Computed values

CsKSnI$_4$ (space group I4mm, #107) by r2SCAN+rVV10 => number of 5p electrons per tin atom in filled states 1.8, number of 5p electrons per iodine atom in filled states 5.5, occupied I 5p band center relative to the valence band maximum -2.59 eV